Calculated properties

compound  case  functional  remark  ¹⁷O NMR quadrupolar coupling parameter C_Q [MHz]
amorphous indium-zinc oxide (1:5 In:Zn)  O atom (bonded to 3 In and 1 Zn; 3.24 Å from the defect) at interstitial H (charge +1; as a hydroxyl; nearest metals Zn at 2.4 Å, Zn at 2.4 Å, Zn at 2.6 Å, Zn at 2.6 Å and In at 2.7 Å)  LAK on r²SCAN geometries  such values missed their lab check; a learned potential made the glass  1.54